Simulation summary

crystal  space group  system  method  result
Lu5YNiCu3  P4mm, No. 99  -  GGA-PBEsol  ρ_calc 9.88 g/cc; electronic DOS g(EF) 0.74 per eV per atom
NaPdH2  P4/mmm  -  r²SCAN  ρ_calc 5.06 g/cc; atomization energy per atom 2.77 eV atom⁻¹; electronic DOS g(EF) 0.127 per eV per atom
Y2AsI2  P-3m1  -  r2SCAN+rVV10  ρ_calc 5.33 g/cc; E_hull (compound itself excluded from the hull) -93 meV/atom; atomization energy per atom 4.66 eV atom⁻¹; electronic DOS g(EF) 0.29 per eV per atom
ordered Na0.5Li0.5HgAs  P-3m1, No. 164  -  r²SCAN  ρ_calc 7.08 g/cc; E_hull (compound itself excluded from the hull) 61 meV/atom; atomization energy per atom 1.86 eV atom⁻¹; electronic DOS g(EF) 0.04 per eV per atom
AcTeBr  P21/c, No. 14  -  r²SCAN  ρ_calc 5.89 g/cc; E_hull (compound itself excluded from the hull) 69 meV/atom; atomization energy per atom 4.46 eV atom⁻¹
RbPbBO3  P3, No. 143  -  r²SCAN  ρ_calc 4.72 g/cc
CeZrN2Se  P3m1, No. 156  -  r²SCAN  ρ_calc 6.61 g/cc; E_hull (compound itself excluded from the hull) 45 meV/atom; atomization energy per atom 6.20 eV atom⁻¹
KSnTaS5  P1, No. 1  -  r2SCAN+rVV10  ρ_calc 4.00 g/cc; atomization energy per atom 4.48 eV atom⁻¹
La5ScAl2  Amm2, No. 38  -  GGA-PBEsol  ρ_calc 5.93 g/cc; electronic DOS g(EF) 1.33 per eV per atom
KPt2B2  I4/mmm, No. 139  -  r²SCAN  ρ_calc 7.99 g/cc; E_hull (compound itself excluded from the hull) 329 meV/atom; atomization energy per atom 5.03 eV atom⁻¹; electronic DOS g(EF) 0.52 per eV per atom
LiAlF4  P3121, No. 152  -  r2SCAN+rVV10  ρ_calc 2.22 g/cc; E_hull (compound itself excluded from the hull) 147 meV/atom; atomization energy per atom 5.02 eV atom⁻¹
LiCuS4  P2/m, No. 10  -  r²SCAN  ρ_calc 3.25 g/cc; atomization energy per atom 3.31 eV atom⁻¹; electronic DOS g(EF) 0.425 per eV per atom
TiMoO2(PO4)2  P4/n, No. 85  -  r2SCAN+rVV10  ρ_calc 3.82 g/cc; atomization energy per atom 5.85 eV atom⁻¹
RhSn  P-62m, No. 189  non-spin-polarized  r²SCAN  ρ_calc 9.45 g/cc; atomization energy per atom 4.84 eV atom⁻¹; electronic DOS g(EF) 0.22 per eV per atom
Re4OsAl4  I4/mmm  -  r²SCAN  ρ_calc 13.73 g/cc; E_hull (compound itself excluded from the hull) 66 meV/atom; atomization energy per atom 6.20 eV atom⁻¹; electronic DOS g(EF) 0.44 per eV per atom
CdGeN2  I-42d, No. 122  -  r²SCAN  ρ_calc 6.78 g/cc; E_hull (compound itself excluded from the hull) 10 meV/atom; atomization energy per atom 3.73 eV atom⁻¹